LiAsO3 (C2/m)
functional: PBEsol
density: 3.02 g/cm³
energy above competing phases: 118 meV/atom
observed: LiAsO3 (C2/c): density = 3.66 g/cm³ (single crystal, pycnometry)

Al4PS3Cl3 (R-3m, no. 166)
functional: r2SCAN+rVV10
volume: 27.9 Å³ per atom

rubidium pertechnetate (RbTcO4) (Pbcn, no. 60), (121) surface
functional: r2SCAN+rVV10
surface energy: 0.25 J/m²

Rb3CuF6 (P21/c)
functional: r2SCAN
volume: 17.9 Å³ per atom

Y8C3 (R-3m)
functional: r2SCAN+D4
formation energy: -0.30 eV per atom

ordered Hf2.75Ti0.25N4 (P-4, no. 81)
functional: r2SCANh
theoretical band gap: 1.72 eV

CaGe2O5 (Cmce, no. 64)
functional: r2SCAN
theoretical least direct gap: 3.15 eV

La2ZrBe4 (R-3m, no. 166), (0001) surface
functional: r2SCAN+rVV10
surface energy: 0.84 J/m²

CaMn(BO3)2 (R-3c, no. 167)
functional: r2SCAN
density: 3.51 g/cm³
energy above competing phases: 22 meV/atom
cohesive energy: 6.11 eV/atom

strontium hexafluorogermanate (SrGeF6) (R-3, no. 148)
functional: r2SCAN
formation energy: -3.30 eV per atom

CaRhO3 (P21/m, no. 11)
functional: r2SCAN
elongation of the equilibrium shape: 1.19
flatness of the equilibrium shape: 1.13
share of the equilibrium shape on its main form of face: 17 %
mean surface energy of the equilibrium shape: 1.38 J/m²
formation energy of a 5 nm particle: -1.794 eV per atom
sphericity of the equilibrium shape: 0.94

BaSr5Fe2Ga2O12 (Amm2), (001) surface
functional: r2SCAN+U
ionization energy: 4.34 eV

Ba6Mg11F34 (P-1)
functional: r2SCAN
formation energy: -3.97 eV per atom

BaSrMg4Mn2Rh3Pd4 (Cm, no. 8)
functional: r2SCAN+rVV10
magnetic moment: 0.00 μB per atom

LiZn8GaSe2S8 (P21, no. 4)
functional: G0W0 from r2SCAN
theoretical band gap by G0W0: 3.38 eV

BaCd3S4 (P2/c)
functional: r2SCAN
formation energy: -1.14 eV per atom